DFT results

Crystal  Case  Functional  Remark  Result
reaction PtF6(g) + 3 SiH3CH3(g) → PtSi(s) + 2 SiF3CH3(g) + 9/2 H2(g) + CH3(g)  -  ωB97M-V with measured sublimation enthalpies and rev-vdW-DF2's formation energy of the solid  this method missed its lab check  298 K reaction enthalpy -19.17 eV
wurtzite Al0.67Sc0.33N(0001) film sandwiched between two Al(111) electrodes under short-circuit boundary conditions  single-domain ordered alloy film of 6 cation planes, less abundant cation in zigzag chains, atomically sharp contacts to fcc aluminum strained to the film, first plane at the interface P points away from  r2SCAN+rVV10  not checked against measurements; an electrode reconstructed  N(EF) in cation plane 1 0.029 per eV per cation; N(EF) in cation plane 2 0.0038 per eV per cation; N(EF) in cation plane 3 0.00079 per eV per cation; N(EF) in cation plane 4 0.0014 per eV per cation; N(EF) in cation plane 5 0.0084 per eV per cation; N(EF) in cation plane 6 0.069 per eV per cation
oxygen vacancy in 1:3:2 amorphous In-Ga-Zn oxide (In:Ga:Zn cation ratio)  168-atom cell, configuration 2  r2SCAN + transition-state theory  a learned potential made the glass; not checked against measurements  log D (base 10, D in cm²/s) for the +2 charge state at 100 °C -25.9; log D (base 10, D in cm²/s) for the +2 charge state at 200 °C -20.7; log D (base 10, D in cm²/s) for the +2 charge state at 300 °C -17.2; log D (base 10, D in cm²/s) for the +2 charge state at 400 °C -14.8
cleavage of hydrogen from surface-bound CHCHCHCHC, with CHCCHCHC and H both staying adsorbed, on θ-CuAl2(001) terminated by aluminum  -  RPBE//rev-vdW-DF2  -  Ea from the adsorbed reactant 0.68 eV